DFT results

[HSE06 ΔSCF on r²SCAN+rVV10 geometries] pristine am-Al2O3 surface, surface Al atom (bonded to 3 O; 0.5 Å below the surface's top heavy atom) (remark: one small patch, and a learned potential made the glass): E_B(Al 2p3/2) − E_B(substrate Al 2p3/2) = 0.02 eV